formula & space group & case & theory & remark & surface energy per unit area [J/m2] \\
\hline
PuOBr (plutonium oxybromide) & P4/nmm & (100) facet, 8.1 Å thick & PBEsol+SOC & - & 0.7 \\
Y4CoPd(001) & C2/c & 10.2 Å thick & r²SCAN & - & 1.1 \\
MgLu2Ge2(100) & P4/mbm & 10.6 Å thick & optB88-vdW & doubtful: it includes the strain energy of another functional's geometry & 1.5 \\
Sc2FeSi2(010) & C2/m & 3.9 Å thick & r²SCAN & - & 2.1 \\
HfNi2Te3 & C2/m & (001) surface, 21.3 Å film & MACE-MPA-0 (machine-learned potential) & - & 0.4 \\
Sc3GaO(110) & Cmcm & 6.4 Å thick & HSE & doubtful: it includes the strain energy of another functional's geometry & 1.4 \\
Ni4Cu5(110) & I4/mmm & 10.5 Å thick & MEAM (force field) & - & 1.7 \\
Co6Pd(11-20) & R-3m & 3.8 Å thick & PET-OMat-S (machine-learned potential) & - & 2.2 \\
Zr3CoSi2(001) & Pnma & 10.3 Å thick & SevenNet-l3i5 (machine-learned potential) & - & 1.6 \\
CaY2Ru(110) & P4/mmm & 9.6 Å thick & GGA-PBEsol & - & 1.0 \\
Hf4VC5(110) & I4/mmm & 9.1 Å thick & GGA-PBEsol & - & 1.7 \\
ordered LaSe0.8S0.2(100) & I4/mmm & 4.2 Å thick & PET-OMat-S (machine-learned potential) & - & 0.9 \\
Ta2W(001) & I4/mmm & 14.6 Å thick & r²SCAN & - & 2.9 \\
HfPdCu & I4mm & (110) surface, 9.5 Å film & GGA-PBEsol & - & 1.8 \\
TaVB3(001) & Cmcm & 4.6 Å thick & r²SCAN & - & 3.4 \\
Ta5Mo & P4/mmm & (110) surface, 4.6 Å film & EAM (force field) & - & 2.0 \\
CsCdAs & P4/nmm & (100) surface, 9.2 Å film & HSE & - & 0.3 \\
LaY5Al4 & P4/mmm & (110) surface, 5.0 Å film & r²SCAN & - & 1.0 \\
LiZrRhPb(110) & F-43m & 9.2 Å thick & PET-OMat-S (machine-learned potential) & - & 1.3 \\
ordered Mg0.25Zn0.75S(010) & Cm & 7.7 Å thick & HSE & - & 0.4 \\
ZrRh5Al4(101) & P4/mmm & 8.7 Å thick & LDA & doubtful: it includes the strain energy of another functional's geometry & 2.8 \\
CoPdNi2(11-20) & R3m & 7.7 Å thick & r²SCAN & - & 2.0 \\
MnCoCdSi(110) & P4mm & 3.9 Å thick & r2SCAN+rVV10 & doubtful: it includes the strain energy of another functional's geometry & 1.6 \\
Zr2ZnSi(010) & Amm2 & 3.8 Å thick & vdW-DF3-opt2 & doubtful: it includes the strain energy of another functional's geometry & 2.2 \\